compound	symmetry	case	theory	remark	density of states within about 0.2 eV of the Fermi level [states/eV per atom]
BaSr4Ca(110) surface	P4/mmm	slab thickness = 13.3 Å	PBEsol	doubtful: this method may have relaxed the cell to another structure than the given one	1.341